Calculated properties

(211)-oriented cubic RhTh surface in Pm3̄m, No. 221 by r²SCAN+rVV10 -> electron work function 3.2 eV
(011̄2)-oriented rhombohedral AuPt surface in R3̄m, No. 166 by PET-MAD -> energy of the H₂O dissociation transition state, optimised and evaluated with a machine-learned interatomic potential 0.69 eV, MLIP molecular adsorption energy of H₂O (MLIP-relaxed structures) -0.39 eV, H₂O dissociation final-state energy EFS (adjacent fragments, ML potential energies and geometries) 0.59 eV
Ac2BiTe in R-3m by r²SCAN -> ΔEf -1.6 eV per atom
orthorhombic Hf₂CeO₆ in Pmmn, No. 59 by r²SCAN+rVV10 -> atomic volume 12 Å3/atom
tetragonal Sn₂HfO₄ in P4₂/mbc, No. 135 by r²SCAN -> ΔEf -2.4 eV per atom
K2Be3Te4 in C222 by r²SCAN+rVV10 -> atomic volume 27 Å3/atom
takedaite (Ca₃B₂O₆), ion: Cu, by: interstitial, directions: 1 by r²SCAN (on a learned potential's structures, which DFT didn't relax again where its forces were small, with any size correction from that potential's own relaxations) -> Cu interstitial migration energy Em 0.60 eV
GaAs, doped with 10^19.2 cm⁻³ Be, grown at 480 °C with anion share 0.8 by VASP (PBEsol) -> base-10 logarithm of the hole concentration per cm³ 19.20, common logarithm of the compensating charge per cubic centimetre 12.76, base-10 logarithm of the equilibrium solubility in cm⁻³ 20.40, μ − μ_sat -0.444 eV
tetragonal ZnS₃ in P4̄2₁m, No. 113 by r²SCAN -> ΔEf -0.4 eV per atom
trigonal PbGaBaH in P3m1, No. 156 by r²SCAN+rVV10 -> ΔEf -0.6 eV per atom
rhombohedral SnF₃ in R3̄, No. 148 by PET-OMat, on slabs that it relaxed and DFT didn't -> area-weighted surface energy ⟨γ⟩ from the Wulff construction (MLIP-relaxed slabs, no DFT relaxation) 0.15 J m-2, surface area contribution of the main facet family to the equilibrium morphology (slabs optimised with an ML potential alone) 100 %, flatness of the Wulff polyhedron from surface slabs optimised solely by an ML potential 1, elongation of the equilibrium crystal habit, based on surface slabs optimised with a machine-learned potential alone 1.16, Wulff shape sphericity from slabs relaxed only with a machine-learned potential 0.80
monoclinic AlSrF₅ in C2/c, No. 15 by r²SCAN -> calculated density 3.42 g/cm^3, atomisation energy per atom 5.41 eV per atom
rhombohedral MgB₂C₂ in R3̄m, No. 166 by optB86b-vdW -> computed bandgap energy 0.6 eV
half-Heusler IrTaGe by r²SCAN+rVV10 -> net spin moment 0.0 μB per atom
triclinic Sr₃H₁₀B₂F₂ in P1̄, No. 2 by r²SCAN -> net spin moment 0.0 μB per atom
(001)-oriented orthorhombic AgCa₂Si surface in Imma, No. 74 by r²SCAN -> γ_surf 0.5 J m-2